chalcopyrite CaGeN$_2$ by r2SCAN → elastic constant (C11) 311 GPa, elastic constant (C12) 74.7 GPa, elastic constant (C13) 95.2 GPa, elastic constant (C33) 114 GPa, elastic constant (C44) 90.1 GPa, elastic constant (C66) 15.3 GPa
AgIn$_2$Al in R3m by r2SCAN → electrons per atom (filled shells, Ag 4d) 9.8, band centre from the Fermi level (filled shells, Ag 4d) -5.50 eV, electrons per atom (filled shells, In 5s) 1.2, band centre from the Fermi level (filled shells, In 5s) -5.12 eV, electrons per atom (filled shells, In 5p) 1.9, band centre from the Fermi level (filled shells, In 5p) -3.84 eV
Ta2PdAl3 in P63/mmc by r2SCAN → states at the Fermi level 0.29 per eV per atom
Y$_4$AgAl$_{12}$ in Im$\bar{3}$m by r2SCAN → mean Bader charge (Y) 1.39 e, mean Bader charge (Ag) -2.06 e, mean Bader charge (Al) -0.29 e
BaZn in P6$_3$/mmc by r2SCAN+rVV10 → bulk modulus 14 GPa
C$_{18}$H$_{10}$BrFNNiS$_{10}$ in P1 by r2SCAN+rVV10 → nearest neighbours (H–C) 1.08 Å, nearest neighbours (N–C) 1.34 Å, nearest neighbours (C–F) 1.35 Å, nearest neighbours (C–C) 1.37 Å, nearest neighbours (C–S) 1.65 Å, nearest neighbours (C–Br) 1.89 Å
ScMg$_3$Zn$_8$ in R3m by r2SCAN → width of hyperbolic range 0.00 eV, mean interband ε2 from 800 to 2500 nm 70
Y$_2$Te$_4$O$_{11}$ in C2/c by r2SCAN → elastic constant (C44) 41.2 GPa, elastic constant (C55) 50.4 GPa, elastic constant (C66) 51.3 GPa, elastic constant (C15) -18.3 GPa, elastic constant (C25) -10.5 GPa, elastic constant (C35) -23.7 GPa
Mn3Ga4 in C2/m by r2SCAN → elastic constant (C44) 19.1 GPa, elastic constant (C55) 44.1 GPa, elastic constant (C66) 65.6 GPa, elastic constant (C15) 10.5 GPa, elastic constant (C25) -11.3 GPa, elastic constant (C35) 11.0 GPa
Ag$_2$AlSbSe$_4$ in P1 by r2SCAN+rVV10 → mean Bader basin volume (Ag) 22.5 Å³, mean Bader basin volume (Al) 6.6 Å³, mean Bader basin volume (Sb) 25.1 Å³, mean Bader basin volume (Se) 31.6 Å³
Ti$_5$MnCo$_6$ in Cmmm by r2SCAN+SOC → spin magnetisation 0.64 T
LiAc$_2$FeO$_6$ in Fm$\bar{3}$m by r2SCAN+U → sizes of spin moments (with spin-orbit coupling, Fe) 2.66 μB
KGaF4 in Cmcm by r2SCAN shifted to the HSE06 gap → refractive index at long wavelengths 1.41, electronic permittivity 1.97, refractive index at 589 nm 1.41, birefringence at long wavelengths 0.008, birefringence at 589 nm 0.008, Abbe number 100
AgCr2PaO8 in I-4m2 by r2SCAN → gap slope with pressure -13.8 meV/GPa, calculated gap slope with log volume 1.97 eV, calculated least direct gap slope with log volume 1.17 eV, log moment slope with log volume 0.17, hydrostatic bulk modulus 143 GPa
K$_2$H$_2$Po in C2/c by r2SCAN+rVV10 → mean electron mass 0.96 electron masses
ZrNiAl$_2$ in Cmcm by r2SCAN → permittivity at 633 nm (ε1) -0.02, permittivity at 633 nm (ε2) 22